Compound; Symmetry; Functional; Result; lab value
Rh₃Sn; Pmmn; GGA-PBE; "density 11.44 g/cm³; cohesive energy 5.31 eV/atom; states at Fermi level 1.12 per eV per atom"; -
FeNbBr₆; P3̄1m; PBE+U; "density 3.48 g/cm³; states at Fermi level 0.31 per eV per atom"; -
AlPO₄ (aluminum orthophosphate); Fddd; r²SCAN; "density 1.62 g/cm³; energy above competing phases 21 meV/atom; cohesive energy 5.90 eV/atom"; AlPO4 (trigonal, P3121): density 2.56 g/cm³ (single crystal, 298 K)
AgCd; P-62m; r²SCAN; "density 9.70 g/cm³; energy above competing phases 24 meV/atom; cohesive energy 2.01 eV/atom; states at Fermi level 0.22 per eV per atom"; -
LaYMn₂O₆; Pmc2₁; r2SCAN+U; "density 6.04 g/cm³; energy above competing phases 17 meV/atom"; -
Mg₄MoSiO₉; P4̄m2; GGA-PBE; "density 2.13 g/cm³; cohesive energy 5.47 eV/atom"; -
ε-silver vanadium oxide; -; r²SCAN; "density 4.73 g/cm³; energy above competing phases 24 meV/atom; cohesive energy 5.37 eV/atom"; -
paratellurite (tellurium(IV) oxide); -; GGA-PBE; "density 5.55 g/cm³; energy above competing phases 10 meV/atom; cohesive energy 3.86 eV/atom"; density 5.99 g/cm³ (paratellurite, 298 K), cohesive energy 241.8 kcal/mol